First-principles data

crystal, case, functional, remark, result
Cl at an interstitial site in amorphous Ga-Zn oxide (Ga:Zn = 1:1 at. ratio), "site optimized at q = -1 to chloride, Cl bound to Zn neighbors at 2.39 Å, 2.46 Å and 2.75 Å, εF at the CBM, Cl chemical potential from ½Cl2", DD-PBE0, a learned potential made the glass; not checked against measurements; one site in one model, formation energy of the defect in the -1 charge state -1.35 eV
CH3C(C)C(C)CH3_ads on ruthenium (0001), -, r2SCAN+rVV10//rev-vdW-DF2, the same calculation in rev-vdW-DF2 missed its lab check, energy of formation from CH4(g) and H2(g) 4.72 eV
CHCHCCO_ads on copper (111), -, optB88-vdW//rev-vdW-DF2, the same calculation in rev-vdW-DF2 missed its lab check, E_f [CH4(g)/H2O(g)/H2(g) reference] 6.51 eV
"CH3CH(CH2)CH3(ads) on Al-terminated CuAl2(001), θ phase", -, r2SCAN+rVV10//rev-vdW-DF2, the same calculation in rev-vdW-DF2 missed its lab check, energy of formation from CH4(g) and H2(g) 2.29 eV
cyclo[CH2CH2CH2CH2CH](ads) on Mo(111), -, rev-vdW-DF2, this method missed its lab check, energy of formation from CH4(g) and H2(g) 3.12 eV
an interstitial N2 molecule in amorphous In-Ga-Zn oxide (In:Ga:Zn = 4:2:3), "at a site beside a void where it rests at charge 0 as an N2 molecule, with N bonded to Zn at 2.23 Å, and N bonded to Zn at 2.36 Å, Fermi level at the conduction band minimum, against N2 gas", HISS, a learned potential made the glass; not checked against measurements; without dispersion; one site in one model, formation energy of the defect in the 0 charge state 1.66 eV
MeCp adsorbed on Ir(111), -, optB88-vdW//rev-vdW-DF2, the same calculation in rev-vdW-DF2 missed its lab check, energy of formation from CH4(g) and H2(g) 4.22 eV
atomic Si adsorbed on Si-terminated tetragonal MoSi2(112) precovered with 16.9 Si per nm², 1.24 nm² cell, RPBE//rev-vdW-DF2, the same calculation in rev-vdW-DF2 missed its lab check on clean surfaces; the surface itself rearranges; the layer rearranges into a lower form than its reference, energy of formation from SiH4(g) and H2(g) 0.18 eV; adsorption energy relative to that on the clean surface (positive = destabilized) 0.16 eV